Task: estimate the HSEsol result for In6NbSbTe4 in C2/m.
Answer: calculated VBM–CBM gap 0.00 eV

Task: estimate the PBEsol result for Li2AlIrO4 in P2/m (+2% isotropic strain within the (100) plane).
Answer: volume 9.2 Å³/atom